Relaxed structures from a DFT study of an O vacancy near the interface of ZrO2/SiO2 on Si(001)

They can include metastable forms and reference structures, such as a clean host or a free molecule. Learned potentials proposed many of the starting structures, and made any amorphous part.

A periodic cell (H8O259Si244Zr66, charge +1, net moment 1 μB), relaxed in HSE06:
577
Lattice="10.8885 10.8885 0 -10.8885 10.8885 0 1.0815 -0.3679 38.1182" pbc="T T T"
O -2.564 8.092 0.222
O -7.999 13.618 0.155
O 2.853 13.595 0.154
O -2.558 18.99 0.223
Si -1.425 9.247 0.292
Si 4.032 14.716 0.293
Si -6.841 14.756 0.332
Si -1.418 20.145 0.288
Si 1.633 1.725 0.428
Si 2.008 7.051 0.4
Si 1.595 12.599 0.435
Si 2.016 17.93 0.393
Si -3.68 6.951 0.521
Si -6.771 9.374 0.453
Si 4.11 9.38 0.453
Si -3.674 17.852 0.524
Si -1.708 3.555 0.637
Si -3.374 12.688 0.643
Si 7.507 12.664 0.596
Si -1.702 14.457 0.655
Si 0.246 8.138 1.577
Si -8.042 10.936 1.644
Si 2.83 10.931 1.646
Si 0.255 19.027 1.567
Si -2.402 10.887 1.747
Si 8.488 10.891 1.739
Si -5.211 13.675 1.708
Si 5.673 13.654 1.675
Si 3.034 16.332 1.73
Si -2.571 5.368 1.825
Si 3.024 5.463 1.753
Si -5.246 8.175 1.772
Si 5.641 8.184 1.77
Si -2.569 16.271 1.835
Si 0.118 2.747 1.858
Si 0.112 13.636 1.879
Si -1.099 6.78 3.023
Si -9.351 9.528 3.018
Si 1.531 9.526 3.026
Si -6.612 12.261 3.011
Si 4.274 12.257 3.002
Si -1.09 17.679 3.023
Si 1.56 4.146 3.091
Si -6.543 6.784 3.146
Si -3.853 9.556 3.075
Si 7.04 9.56 3.073
Si 1.568 15.036 3.089
Si -1.092 1.284 3.205
Si -3.963 4.093 3.177
Si 4.348 6.797 3.155
Si -1.097 12.169 3.218
Si -3.953 14.997 3.197
Si -7.971 8.18 4.404
Si -2.479 8.152 4.397
Si 2.916 8.185 4.413
Si -5.252 10.906 4.411
Si 5.635 10.907 4.406
Si -7.958 13.621 4.405
Si 2.934 13.619 4.402
Si -2.476 19.046 4.397
Si -2.532 2.697 4.452
Si 0.216 5.477 4.466
Si -10.625 10.828 4.515
Si 0.261 10.827 4.524
Si -2.531 13.587 4.464
Si 0.222 16.368 4.463
Si -5.241 5.454 4.557
Si -5.243 16.353 4.568
Si -1.155 4.081 5.795
Si 4.254 4.074 5.83
Si -3.83 6.824 5.827
Si 1.572 6.835 5.803
Si -6.6 9.533 5.783
Si -1.149 9.487 5.821
Si 4.29 9.538 5.786
Si -3.901 12.243 5.806
Si 6.989 12.244 5.799
Si -9.28 12.251 5.812
Si 1.611 12.253 5.812
Si -1.148 14.973 5.797
Si 4.256 14.96 5.827
Si -3.826 17.72 5.832
Si 1.575 17.726 5.802
Si -1.145 20.38 5.818
Si -2.522 10.877 7.139
Si 8.368 10.879 7.136
Si 0.215 2.72 7.155
Si -2.494 5.439 7.188
Si 2.912 5.465 7.161
Si 0.21 8.149 7.19
Si -5.224 8.182 7.16
Si 5.665 8.187 7.163
Si -7.933 10.897 7.183
Si 2.956 10.9 7.185
Si -5.248 13.609 7.165
Si 0.219 13.609 7.157
Si 5.644 13.609 7.162
Si -2.491 16.33 7.188
Si 2.915 16.354 7.159
Si 0.212 19.04 7.188
Si -1.17 1.356 8.5
Si -3.886 4.075 8.522
Si 1.562 4.107 8.514
Si -6.59 6.803 8.515
Si 4.297 6.804 8.514
Si -9.314 9.522 8.523
Si -3.859 9.539 8.526
Si 1.574 9.522 8.522
Si 7.032 9.543 8.525
Si -1.169 12.243 8.499
Si -6.572 12.259 8.548
Si 4.319 12.261 8.548
Si -3.886 14.963 8.521
Si 1.565 14.998 8.514
Si -1.143 6.798 8.561
Si -1.14 17.689 8.56
Si 2.954 2.777 9.862
Si -5.237 5.44 9.887
Si 0.212 5.435 9.912
Si 5.65 5.439 9.884
Si -7.933 8.175 9.885
Si -2.52 8.17 9.904
Si 2.955 8.175 9.883
Si 8.37 8.172 9.901
Si -5.192 10.904 9.895
Si 0.172 10.862 9.852
Si 5.698 10.906 9.895
Si 11.06 10.862 9.852
Si -2.537 13.589 9.879
Si 8.351 13.59 9.881
Si 2.957 13.668 9.862
Si 0.215 16.325 9.91
Si 1.562 1.373 11.099
Si 1.564 12.263 11.096
Si -1.201 4.08 11.224
Si -3.899 6.81 11.247
Si 1.587 6.815 11.243
Si 6.99 6.811 11.241
Si -6.53 9.527 11.226
Si 4.359 9.528 11.222
Si -1.2 14.968 11.219
Si 1.589 17.703 11.244
Si 4.317 4.099 11.294
Si -1.181 9.532 11.288
Si 9.708 9.533 11.289
Si -3.86 12.24 11.312
Si 7.029 12.242 11.314
Si 4.318 14.989 11.297
Si -7.919 10.968 12.428
Si 2.971 10.97 12.424
Si 0.174 2.648 12.462
Si 0.176 13.538 12.457
Si -2.548 5.459 12.603
Si 2.967 5.51 12.632
Si 0.221 8.168 12.603
Si -2.549 16.348 12.596
Si 2.969 16.401 12.635
Si 0.221 19.056 12.603
Si -5.204 8.173 12.664
Si 5.684 8.172 12.658
Si -2.555 10.844 12.723
Si 8.333 10.844 12.723
Si -5.211 13.613 12.682
Si 5.679 13.615 12.686
Si 1.531 4.039 13.735
Si 1.531 14.927 13.732
Si -9.219 9.599 13.769
Si 1.671 9.602 13.763
Si -1.157 6.815 13.96
Si -6.61 12.2 13.954
Si -1.102 12.208 13.952
Si 4.278 12.2 13.954
Si 9.784 12.207 13.956
Si -3.875 15.009 14.046
Si -1.16 17.702 13.954
Si -6.633 6.916 14.083
Si 4.256 6.914 14.076
Si 7.014 15.007 14.054
Si -3.88 9.474 14.18
Si 7.005 9.473 14.174
Si 2.62 2.515 15.097
Si 0.043 5.175 15.094
Si 2.621 13.406 15.096
Si 0.042 16.064 15.087
Si 0.562 0.18 15.186
Si -2.165 2.964 15.222
Si -7.607 8.777 15.245
Si 3.281 8.772 15.236
Si 0.565 11.071 15.182
Si -2.165 13.855 15.212
Si 5.858 5.76 15.346
Si -5.788 10.401 15.254
Si 5.098 10.398 15.251
Si -5.028 5.763 15.35
Si -2.643 7.843 15.504
Si 8.24 7.842 15.495
O 1.563 1.389 15.626
O 1.564 12.28 15.63
O -1.051 4.081 15.698
O -1.05 14.97 15.693
O -3.821 6.762 15.8
O 7.064 6.76 15.8
H 0.822 5.796 16.187
H 0.824 16.688 16.177
O 3.036 3.32 16.446
O 3.042 14.219 16.439
O -2.725 13.097 16.549
O 0.32 10.245 16.581
O 8.171 13.093 16.561
O 0.321 21.14 16.59
O 2.498 8.651 16.706
H -5.509 10.828 16.655
H 5.378 10.822 16.653
O 2.503 19.555 16.719
O 5.136 5.385 16.758
O 5.144 16.282 16.768
O -1.98 8.097 16.998
O -1.981 18.994 16.984
Si 1.295 9.365 17.549
Si 1.293 20.259 17.561
Si 2.576 3.39 17.992
Si -3.021 13.615 18.049
Si 2.582 14.289 17.985
O -4.418 14.427 17.978
O 6.47 14.421 17.979
O -0.856 16.829 18.034
O 1.064 4.006 18.128
O -0.849 5.937 18.058
Si 7.868 13.613 18.06
O 1.068 14.901 18.118
Si 5.31 4.642 18.17
Si -1.093 7.527 18.241
Si 5.319 15.534 18.176
Si -1.098 18.418 18.227
O 0.343 19.148 18.249
O 0.346 8.262 18.253
O -1.666 3.5 18.54
O -1.664 14.388 18.526
O -8.257 12.803 18.622
O 2.641 12.81 18.609
O 3.82 4.206 18.666
Si -0.389 4.514 18.694
O -8.927 10.269 18.731
O 1.977 10.269 18.706
O 3.824 15.103 18.667
Si -0.39 15.409 18.673
O -3.381 12.396 19.022
O 7.502 12.397 19.037
O -4.947 5.569 19.358
O 5.916 5.573 19.352
Si 2.052 11.651 19.542
Si -8.848 11.653 19.566
O -1.845 7.779 19.689
O -1.858 18.669 19.67
O 0.549 12.126 19.945
O 0.536 1.245 19.965
O -4.237 10.108 20.041
O 6.629 10.122 20.069
O -0.176 4.738 20.276
Si -3.354 11.456 20.317
Si 7.52 11.467 20.34
O -0.186 15.641 20.254
O -1.773 11.131 20.553
O 9.1 11.148 20.586
Si -4.508 5.201 20.873
O -7.972 11.49 20.914
O 2.932 11.482 20.887
Si -4.542 16.098 20.869
Si -0.497 11.911 21.129
Si -0.505 1.033 21.155
O -3.061 4.562 21.169
O -3.093 15.457 21.155
Si -1.684 8.008 21.289
Zr -4.904 8.812 21.349
Si -1.697 18.902 21.269
Zr 5.952 8.826 21.374
O -5.629 15.063 21.518
O 5.29 15.053 21.512
O -4.533 6.665 21.586
O 6.327 6.677 21.574
O -0.522 8.962 21.705
O -3.835 12.128 21.7
O 7.034 12.142 21.72
O 3.259 16.665 21.749
O -0.53 19.854 21.679
O 3.24 5.778 21.793
Zr -1.163 4.48 21.895
O -0.856 13.303 21.945
Zr -1.189 15.365 21.858
O -0.854 2.421 21.984
O -6.743 8.247 21.991
O 4.114 8.252 22.004
O -1.565 6.602 22.144
O -3.041 8.579 22.084
O 7.835 8.582 22.069
O -1.576 17.493 22.12
O 2.854 14.059 22.215
O 1.551 18.587 22.247
O 2.832 3.169 22.253
Si 3.878 4.38 22.293
O 1.529 7.685 22.308
Si 3.899 15.272 22.263
O 0.173 0.298 22.437
O 0.173 11.182 22.419
Si 3.003 7.196 22.51
Si 3.017 18.082 22.47
O -5.48 10.273 22.655
O 5.363 10.295 22.673
Zr -7.77 11.939 22.825
Zr 3.126 11.932 22.793
Zr 0.686 9.243 23.245
O 0.384 15.704 23.202
Zr 0.694 20.13 23.206
O 0.393 4.817 23.263
Zr -3.312 6.641 23.412
O -8.296 9.975 23.367
O 2.582 9.988 23.383
Zr -3.327 17.545 23.387
Zr -4.312 11.759 23.593
Zr 6.565 11.764 23.613
O -6.016 12.833 23.661
O 4.847 12.816 23.685
O 1.602 1.832 23.847
O 1.605 12.725 23.804
O -4.423 5.028 23.947
O 3.858 15.489 23.918
O -4.439 15.936 23.926
O 3.848 4.592 23.952
O -2.035 4.896 24.045
Zr -0.457 12.447 24.029
O -2.046 15.786 24.003
Zr -0.458 1.553 24.072
O 5.868 7.639 24.14
O -2.478 12.9 24.075
O 8.407 12.894 24.113
O 3.341 18.093 24.136
O 3.337 7.215 24.179
O -5.006 7.616 24.158
Zr -6.446 9.202 24.212
Zr 1.849 14.739 24.21
Zr 1.843 3.84 24.281
Zr 4.421 9.226 24.256
Zr -0.461 6.051 24.845
O 0.579 7.86 24.831
Zr -0.465 16.944 24.778
O -2.169 18.364 24.84
O 0.576 18.745 24.769
O -2.168 7.46 24.887
O -0.239 10.648 24.86
O 10.647 10.632 24.864
O -4.653 10.172 24.988
O 6.213 10.176 24.993
Zr 5.017 5.953 25.098
Zr -3.381 14.53 25.102
Zr 7.506 14.523 25.147
Zr 5.023 16.824 25.103
O -7.174 11.221 25.189
O 3.692 11.199 25.255
O 0.108 13.984 25.32
O 0.113 3.077 25.385
O 1.369 16.382 25.52
O 1.376 5.497 25.592
O -4.313 12.592 25.607
O 6.555 12.59 25.625
Zr -6.348 13.102 25.805
Zr 4.514 13.085 25.824
O 2.716 3.028 26.03
O 2.698 13.938 25.971
O -5.286 14.928 26.036
O -7.181 8.762 26.117
O 5.58 14.913 26.063
Zr 2.133 18.202 26.128
Zr 2.142 7.316 26.193
O 3.697 8.769 26.18
O 6.701 6.316 26.419
O -4.19 6.284 26.463
O -2.274 9.783 26.643
O 8.591 9.8 26.612
O 3.738 16.918 26.64
O -1.103 6.027 26.729
O 3.771 6.021 26.683
O -1.088 16.932 26.665
Zr 8.31 7.627 26.846
Zr -2.59 7.593 26.891
Zr -0.36 10.444 26.926
Zr 10.521 10.41 26.922
Zr -4.076 10.67 26.852
Zr 6.797 10.677 26.868
O 1.476 0.784 27.02
O -2.904 3.757 27.047
Zr -7.852 10.469 27.006
O -2.883 14.661 27
O 1.304 20.025 27.003
O 1.276 9.145 27.066
Zr 3.027 10.473 27.087
O 1.48 11.7 27.054
O -0.942 12.387 27.136
O 9.938 12.342 27.188
Zr 0.937 13.646 27.201
Zr 0.944 2.728 27.286
O -6.152 11.781 27.448
O 4.707 11.806 27.489
O -4.388 8.849 27.692
O 6.498 8.852 27.696
Zr -4.39 4.92 28.021
Zr -4.38 15.853 27.964
O -0.877 18.898 28.07
O -0.916 7.952 28.175
O 1.839 17.716 28.174
O -0.507 3.928 28.334
O 1.932 6.896 28.264
O 7.254 12.045 28.306
O -3.621 12.084 28.281
O -0.487 14.853 28.297
O 2.224 3.816 28.494
Zr -1.985 13.423 28.482
Zr 8.887 13.377 28.544
O -5.947 14.549 28.541
O 2.248 14.597 28.459
O 4.905 14.578 28.603
Zr 3.344 16.327 28.633
O -2.823 17.125 28.612
Zr 3.373 5.469 28.69
O -2.864 6.183 28.69
Zr -0.887 16.829 28.802
Zr -0.933 5.871 28.889
O -5.707 6.391 28.98
O 5.24 6.395 28.995
O -8.049 9.641 28.983
O 10.645 10.341 29.04
O -0.314 10.385 29.035
O 2.733 9.724 29.107
Zr 0.872 19.434 29.121
Zr 0.786 8.546 29.177
Zr -5.307 12.781 29.285
Zr 5.594 12.787 29.347
O 0.895 1.879 29.532
Zr -5.115 8.319 29.524
Zr 5.812 8.329 29.543
O -3.526 14.512 29.507
O 0.763 12.797 29.629
O 7.295 14.347 29.569
O -5.464 10.482 29.814
O 5.422 10.505 29.798
O -7.142 12.37 29.983
O 3.704 12.412 30.042
O 0.136 17.909 30.245
O 0.165 6.933 30.281
Zr 2.386 2.925 30.377
O 9.244 12.723 30.431
O -1.792 12.795 30.438
Zr 2.293 13.837 30.381
O 2.813 15.982 30.509
O 3.103 4.948 30.634
O -3.518 8.206 30.554
O 7.412 8.216 30.554
Zr -7.275 10.333 30.653
Zr 3.658 10.386 30.703
Zr -0.092 11.393 30.796
Zr 10.909 11.387 30.753
O -1.303 15.555 30.928
O -1.296 4.578 30.956
O 1.016 20.288 31.047
O -6.457 8.464 31.053
O 4.467 8.492 31.065
O 0.712 9.386 31.109
O -5.062 13.559 31.322
O 5.848 13.353 31.418
Zr -2.937 14.279 31.409
Zr 7.925 14.114 31.572
O 2.073 0.913 31.778
O 1.878 11.74 31.79
O 1.136 3.642 31.899
O 1.064 14.576 31.911
Si -3.218 8.384 32.122
Si 7.73 8.422 32.123
Si -0.267 4.432 32.178
O 3.522 14.285 32.206
Si -0.297 15.4 32.179
O -3.807 4.913 32.275
O -3.76 15.859 32.279
Zr 0.294 18.804 32.321
O 2.414 7.188 32.389
Zr 0.247 7.835 32.352
O -1.746 7.881 32.406
O 2.431 18.115 32.439
O -1.691 18.773 32.385
O -3.542 9.925 32.516
O 7.477 9.967 32.494
O 9.904 10.975 32.459
O -1.263 11.264 32.506
Zr 2.54 16.078 32.65
Zr 2.525 5.148 32.664
Si 4.814 13.462 32.673
O 0.36 5.774 32.8
O 7.84 12.595 32.813
O 0.344 16.737 32.79
O 6.541 7.601 32.949
O 3.161 9.821 32.851
O -7.547 9.906 32.886
O -3.631 12.539 32.916
Si -5.235 13.092 32.867
O -4.392 7.558 32.951
O 4.206 11.983 33.004
O -6.481 12.091 33.022
Zr 4.052 7.938 33.13
Si 8.433 11.134 33.113
Si -7.998 11.439 33.15
O 4.773 5.936 33.167
Zr -6.799 7.963 33.155
Si -2.704 11.138 33.168
Si 2.695 11.342 33.156
O 4.736 16.814 33.154
O -1.062 3.54 33.297
Si -4.509 5.908 33.301
Si 6.409 5.965 33.306
O -1.142 14.469 33.256
O 5.414 14.149 34.023
O -5.384 14.202 34.05
O 0.264 8.716 34.128
O 0.314 19.605 34.13
O 2.064 0.847 34.464
O 1.907 11.637 34.498
O 2.474 5.194 34.621
O 2.428 16.105 34.602
O -3.698 5.816 34.709
O 8.282 10.95 34.733
O -3.679 16.727 34.714
O -2.792 10.951 34.773
Si -0.907 14.297 34.918
Si -0.882 3.412 34.955
O 3.402 7.619 34.985
O 3.432 18.503 34.997
O 0.645 2.864 35.299
O 0.608 13.733 35.269
O -1.634 7.437 35.444
O -2.117 13.35 35.389
O -1.604 18.327 35.438
O 3.503 2.63 35.533
O -1.254 4.886 35.489
O 3.48 13.379 35.508
O 8.812 13.37 35.47
O -1.259 15.759 35.489
Si 2.004 1.974 35.64
Si 2.45 6.454 35.634
Si -0.146 8.119 35.567
Si 1.949 12.802 35.637
Si 5.107 13.64 35.559
Si -5.776 13.755 35.604
Si 2.454 17.349 35.637
Si -0.123 19.023 35.566
Si -2.404 6.031 35.684
O 6.211 12.432 35.696
Si -2.385 16.932 35.686
Si -3.119 12.146 35.817
Si 7.824 12.111 35.76
O -4.724 12.492 35.755
O 0.935 6.965 35.887
O 0.955 17.878 35.925
O -0.084 9.191 36.809
O 5.429 14.647 36.8
O -5.429 14.74 36.847
O -0.08 20.098 36.807
O 1.939 1.238 37.077
O 2.865 5.909 37.103
O 1.867 12.12 37.1
O 2.887 16.784 37.093
O -3.024 5.976 37.179
O -3.004 16.872 37.18
O -2.74 11.702 37.295
O 8.149 11.656 37.263
H -0.161 3.616 37.421
H -5.042 9.577 37.358
H 5.837 9.586 37.36
H -0.169 14.49 37.425
O -6.779 7.883 38.089
O 4.107 7.884 38.09
